Computed values

Formula, Space group, System, Method, Remark, Highest zone-center phonon frequency [cm⁻¹], experimental value
PtCoO2, R-3m, -1.2% biaxial strain in the (0001) plane, r²SCAN, without LO-TO splitting, 734, "unstrained PtCoO2 (delafossite, R-3m): highest zone-centre phonon = 728 cm⁻¹ (A1g, highest of Raman-active modes only, Raman scattering)"
SrNiF6 (strontium nickel fluoride), R-3m, under an applied pressure of 4 GPa, HSE06, without LO-TO splitting, 664, -